First-principles data

crystal; space group; system; theory; remark; result; measured
Mg8Rh2Au; C2/m, #12; (0 0 1) surface, thickness t = 18.5 Å; DFT (LDA); doubtful: it includes the strain energy of another functional's geometry; surface energy 1.65 J/m2; -
K2CrOF5; Cmcm, #63; -; hybrid DFT (HSE06); -; "calculated widest gap near the Fermi level 4.111 eV; calculated gap between filled and empty levels 4.111 eV; largest spin moment on one atom 0.991 μB"; -
CdHgZn2Se4; P1, #1; In dopant on a Zn site (site 2 of 2), 1 of 8 replaced; DFT (PBEsol); -; substitution energy 0.81 eV; -
Sb6SeTe8; C2/m, #12; sheet, layer count 2; rev-vdW-DF2; -; electron affinity 4.48 eV; -
chalcopyrite ZnSiAs2; -; -; r²SCAN+rVV10; doubtful: it includes the strain energy of another functional's geometry; formation energy -0.26 eV/atom; formation enthalpy = -92.9 kJ/mol
ScAsS; P4/nmm, #129; -; DFT (LDA); doubtful: it includes the strain energy of another functional's geometry; formation energy -1.54 eV/atom; -
high-temperature BaSiO3; -; Cr dopant on a Si site, 1 of 8 replaced; DFT (PBEsol); -; net spin moment of the cell 2 μB; -
KRhO2; R-3m, #166; N dopant on an O site, 25% N doping; DFT (r2SCAN); -; calculated gap between filled and empty levels 0.291 eV; -
IrCo5; Cm, #8; -; DFT (r2SCAN); -; net magnetic moment 1.53 μB/atom; -
Sr3TaAl2O9; P-3m1, #164; Hf dopant on a Sr site (site 2 of 2), 1 of 9 replaced; DFT (PBEsol); doubtful: two programs disagree under PBEsol; substitution energy -2.80 eV; -
TiRhSi; Pnma, #62; -; hybrid DFT (HSE06); -; formation energy -1.14 eV/atom; -
Ti2PSb; P63/mmc, #194; Cd dopant on a Sb site, 25% Cd doping; MS-B86bl; -; density of states within about 0.4 eV of the Fermi level 0.557 states/eV per atom; -
ScRuCoP2; I-4m2, #119; (1 0 0) surface, thickness t = 3.8 Å; DFT (PBEsol); doubtful; density of states within about 0.2 eV of the Fermi level 0.440 states/eV per atom; -
Sc3GaCN; P-3m1, #164; Zn dopant on a Ga site, 1 of 6 replaced; DFT (r2SCAN); doubtful: the k-mesh, or the interpolation on it, may be too coarse; "lattice constant c 19.81 Å; change in volume per atom 0.460 %"; -
ScTaO4; I41/a, #88; -; GW (G0W0 from r²SCAN); -; calculated band gap 5.58 eV; -
CdHgZn2S4; I-4, #82; -; rMS-RPBEl; -; mean electron effective mass 0.14 m_e; -
Sr2AuIn3; Cm, #8; (0 1 0) surface, thickness t = 9.7 Å; PBEsol+D3(BJ); -; density of states within about 0.2 eV of the Fermi level 0.611 states/eV per atom; -
Pb3Se2Te; P-3m1, #164; (11-20) surface, thickness t = 8.8 Å; DFT (LDA); doubtful: it includes the strain energy of another functional's geometry; surface energy 0.44 J/m2; -
chalcopyrite ZnSnAs2; -; P dopant on an As site, 1 of 16 replaced; MS-PBEl; -; calculated gap between filled and empty levels 0.132 eV; -
rhombohedral Bi2Se3; R-3m; Te substituting for Se (6-fold site), 1 in 21; r²SCAN+D3(BJ)-ATM; -; substitution energy 0.56 eV; -
LuH2O2Cl; P21/m, #11; neutral missing O atom (site 1 of 2), cell size N_atoms = 24; hybrid DFT (HSE06); -; "mean outward shift of the defect site's first shell of neighbours -1.081 Å; largest shift of a host atom 1.081 Å"; -
PdNb2Se6; C2/m, #12; Sb dopant on a Se site (site 2 of 3), 1 of 30 replaced; rev-vdW-DF2; -; density of states within about 0.4 eV of the Fermi level 0.280 states/eV per atom; -
Nb4Mo5; P-3m1, #164; W dopant on a Nb site (next to 8 Mo and 6 Nb), 1 of 16 replaced; optPBE-vdW; -; density of states within about 0.4 eV of the Fermi level 0.565 states/eV per atom; -
MgTlO6I; P312, #149; -; optB88-vdW; -; "calculated widest gap near the Fermi level 0.273 eV; calculated gap between filled and empty levels 0.273 eV"; -